Task: estimate the r2SCAN result for Rh2PtIn (space group P4/mmm).
Answer: mean density of states in a window of roughly ±0.4 eV centred on EF 0.830 states/eV per atom

Q: What does r2SCAN+SOC give for Cd incorporated on the Au sublattice (Cd_{Au}) (site 1 of 2) in orthorhombic La2Au3Ag intermetallic (space group Fmmm) (1 in 18)?
A: The mean density of states in a window of roughly ±0.4 eV centred on EF is 0.695 states/eV per atom.

Task: estimate the PET-MAD-S 1.6 (machine-learned potential) result for Au5Zn4Al (space group P4/mmm) (remark: doubtful: it relaxed to a cell whose proportions differ from the given one's by over 8%).
Answer: K0 109 GPa

Task: estimate the HISS result for a (11-20) slab of trigonal Fe3Co2Ni intermetallic (space group P3m1) (3.7 Å film) (remark: not the ground state; doubtful).
Answer: work function φ 3.79 eV

Task: estimate the SevenNet-l3i5 (machine-learned potential) result for a (001) slab of orthorhombic ScPtAl intermetallic (space group Pnma) (11.3 Å film).
Answer: E_surf 1.24 J/m2

Q: What does r2SCAN+D3(BJ) give for triclinic Ge3S2Se6Zr (space group P1) (remark: doubtful: it includes the strain energy of another functional's geometry)?
A: The heat of formation is -0.50 eV atom⁻¹.

Task: estimate the r2SCAN result for tetragonal Fe5Pt2PdNi2 intermetallic (space group P4/mmm).
Answer: length of lattice vector a 2.666 Å and c-axis lattice parameter 18.10 Å

Task: estimate the CHGNet 0.3.0 (machine-learned potential) result for tetragonal tungsten indium oxide WInO4 (space group I41/a).
Answer: mean atomic volume 12.8 Å^3/atom

Task: estimate the AM05 result for Sr4O3 (space group P-43m).
Answer: K0 47 GPa

Q: What does LDA give for neutral Y on the Zn site (Y_{Zn}) in hexagonal YHf2Zn6 intermetallic (space group P6/mmm) (27-atom cell)?
A: The mean density of states in a window of roughly ±0.4 eV centred on EF is 0.570 states/eV per atom.

Q: What does LDA give for trigonal scandium iridium telluride Sc6IrTe2 (space group P31m)?
A: The mean density of states in a window of roughly ±0.4 eV centred on EF is 1.087 states/eV per atom.

Task: estimate the MS-B86bl result for Bi incorporated on the Mg sublattice (Bi_{Mg}) (site 1 of 3) in monoclinic Mg3O8Sc2Si (space group Cm) (1 in 6) (remark: doubtful: it includes the strain energy of another functional's geometry).
Answer: substitution energy E_sub 6.10 eV

Task: estimate the MGGAC result for a trigonal GeIO6Rb(11-20) slab (space group P312) (10.1 Å film).
Answer: electron affinity 4.71 eV

Q: What does HSE06 give for monoclinic Ca2In2Bi3 intermetallic (space group C2/m) (remark: doubtful: it includes the strain energy of another functional's geometry)?
A: The heat of formation is -0.47 eV atom⁻¹.

Task: estimate the MACE-MPA-0 (machine-learned potential) result for tetragonal Cr5Al intermetallic (space group P4/mmm).
Answer: heat of formation -0.02 eV atom⁻¹

Task: estimate the PET-OMat-S (machine-learned potential) result for monoclinic Zr2WCr2Mo intermetallic (space group C2/m).
Answer: K0 177 GPa